DFT results

With DFT-r2SCAN, we obtain for orthorhombic Mg₂Ca₄Sr (No. 65) a bulk modulus B0 of 19 GPa.
With DFT-r2SCAN, we obtain for orthorhombic ordered Hf₁.₅Zr₀.₅Si (No. 42) a bulk modulus B0 of 144 GPa.
Calculations on rhombohedral Ga₄Ir₂RuCa (No. 166) with DFT-r2SCAN yield a bulk modulus B0 of 113 GPa.
With DFT-r2SCAN, we obtain for monoclinic In₅Co₂Zr₂Hf₂ (No. 10) a bulk modulus B0 of 102 GPa.